Calculated properties

Calculations on GaAl3Sb3As (space group Pmm2) with PBE0-1/3 yield a lowest optical-branch frequency at the BZ center (negative for an imaginary mode) of 67.40 cm-1. With r2SCAN meta-GGA, we obtain for GeSi5 (space group P3m1) a lowest optical-branch frequency at the BZ center (negative for an imaginary mode) of 90.98 cm-1, an average lattice thermal conductivity at 300 K of 73.24 W/(m K), a κ_ph(300 K) perpendicular to the c axis of 82.82 W/(m K) and a lattice thermal conductivity (κ_xx + κ_yy + κ_zz)/3 at 300 K with one isotope per element of 83.17 W/(m K). With r2SCAN meta-GGA, we obtain for TiZrGe2O8 (space group Immm) a lowest optical-branch frequency at the BZ center (negative for an imaginary mode) of 72.83 cm-1, an average lattice thermal conductivity at 300 K of 9.680 W/(m K) and a lattice thermal conductivity (κ_xx + κ_yy + κ_zz)/3 at 300 K with one isotope per element of 9.799 W/(m K). Calculations on Hg2Cd5S6Se (space group Imm2) (uniaxial ε_[100] = +2%, ε_⊥ = 0) with r2SCAN meta-GGA yield a lowest optical-branch frequency at the BZ center (negative for an imaginary mode) of 19.85 cm-1. With SevenNet-l3i5 (machine-learned potential), we obtain for Ni5Pd intermetallic (space group R32) a lowest optical-branch frequency at the BZ center (negative for an imaginary mode) of 114.1 cm-1. Calculations on CsIrSe2 (cesium iridium selenide) (space group P63/mmc) with HSE06 hybrid DFT yield a lowest optical-branch frequency at the BZ center (negative for an imaginary mode) of 31.19 cm-1. With SevenNet-l3i5 (machine-learned potential), we obtain for Hf2ZrN (hafnium zirconium nitride) (space group Immm) a lowest optical-branch frequency at the BZ center (negative for an imaginary mode) of 91.59 cm-1. With r2SCAN meta-GGA, we obtain for Lu2Pt2Al intermetallic (space group Immm) a lowest optical-branch frequency at the BZ center (negative for an imaginary mode) of 85.15 cm-1. With GGA-PBEsol, we obtain for Na4OCl2 (space group I4/mmm) a lowest optical-branch frequency at the BZ center (negative for an imaginary mode) of 66.99 cm-1, an average electronic part of the relative permittivity of 2.735, a n_∞ (orientational average) of 1.654 and a linear birefringence (e-ray index minus o-ray index) of -0.009. Calculations on AcCsTeSe (space group R3m) (under uniaxial strain of -1% in the [11-20] direction) with GGA-PBEsol yield a lowest optical-branch frequency at the BZ center (negative for an imaginary mode) of 46.97 cm-1, an average electronic part of the relative permittivity of 5.564 and a n_∞ (orientational average) of 2.359. Calculations on Al3AgAs2Te2 (space group P-4m2) ((100)-plane biaxial strain: +1.6%, cell clamped out of plane) with GGA-PBEsol yield a lowest optical-branch frequency at the BZ center (negative for an imaginary mode) of 34.52 cm-1. Calculations on GaAlN2 (gallium aluminum nitride) (space group R-3m) (4.5 GPa) with r2SCAN meta-GGA yield a lowest optical-branch frequency at the BZ center (negative for an imaginary mode) of 200.9 cm-1.